DFT results

## gaseous InF2I
HSE06-D3(BJ)//r²SCAN+rVV10 results
remark: only r2SCAN+rVV10 has a lab check's verdict
dimerisation energy per dimer, negative if bound: -1.96 eV

## gaseous AlF(C2H5)2
RPBE//r²SCAN+rVV10 results
remark: only r2SCAN+rVV10 has a lab check's verdict
dimerisation energy per dimer, negative if bound: -1.28 eV